DFT results

formula & space group & system & method & ²⁷Al quadrupolar coupling constant [MHz] & net spin within the atom's Voronoi cell [electrons] \\
\hline
α-Al2O3 & R-3c & Cr on Al's site, charge +1, spin 1, about C1 symmetry, nucleus: Al with 6 O at 1.85 to 1.96 Å, 3.26 Å from the atom with the most spin, mean of 2 alike & r2SCAN on HSE06 geometries & -1.64 & 0.003 \\
wurtzite AlN & P63mc & C on N's site next to O on N's site, charge +1, spin 1/2, about C1 symmetry, nucleus: Al with 2 N at 1.86 to 1.87 Å, 1 C at 1.91 Å and 1 O at 1.96 Å, 1.91 Å from the atom with the most spin & DD-PBE0 on HSE06 geometries & 16.0 & 0.003 \\